tetragonal scheelite VBiO4 [No. 88], +1.6% biaxial strain in (001), no Poisson relaxation | r2SCAN+SOC | calculated Eg 2.35 eV
Cd2NF [No. 141] | r2SCAN+D3(BJ) | V/N 14.4 Å³ per atom
Ni2Fe7 [No. 164], +1.2% equibiaxial strain in (0001) | rVV10 | net magnetization 2.16 Bohr magnetons per atom
Ru5Nb2 [No. 166], same cell size and shape as Mo2Ru5 | r2SCAN meta-GGA | mean density of states in a window of roughly ±0.2 eV centred on EF 1.172 states/eV per atom